Task: estimate the r2SCAN+rVV10 result for the (010) facet of clinopyroxene magnesium metagermanate.
Answer: surface energy per unit area 1.23 J m⁻²

Task: estimate the DFT (PBEsol) result for the (101) surface of Ni4B3 (Pnma) (no spin).
Answer: surface energy per unit area 2.52 J m⁻²

Q: What does r2SCAN+rVV10 give for the (102) surface of BiSc3S6 (P21/m)?
A: The surface energy per unit area is 0.63 J m⁻².

Task: estimate the r2SCAN meta-GGA result for the (001) facet of CoFe4SiB2 (I4/mcm, No. 140).
Answer: surface energy per unit area 2.20 J m⁻²